Cr substituting for Mg in zinc-blende MgSe (F-43m) (6.25% Cr) was studied in DFT-HSE06, where its net spin magnetisation per cell equals 4 μ_B and its highest spin moment of any atom equals 3.684 μ_B.

Within WC, the (010) face of Ba4TeI4 (C2/m) (7.3 Å film) (remark: doubtful: it includes the strain energy of another functional's geometry) is found to have a surface energy of 0.38 J m-2.